We ran spin-polarised G0W0@r2SCAN on chromia (R3̄c) and found that its energy of the lowest unoccupied d state above the CBM (G0W0 from r2SCAN) is 0.00 eV.

We ran r2SCAN+rVV10 on RbTiTe₂ (R3m) (remark: the magnetic order is undecided) and found that its highest magnetic moment on any atom is 0.90 μ_B, its saturation magnetisation μ_0M_s is 0.00 T and its energy by which FM order is favored over the best competing order is 0.0 meV per magnetic atom.

When Fe₄Co₁₁Cu (P4̄3m) is calculated with r²SCAN, the heat of formation is -0.04 eV per atom.

We ran r2SCAN+rVV10 on NaCdSb (Pnma) and found that its shear modulus is 17 GPa and its Young modulus is 45 GPa.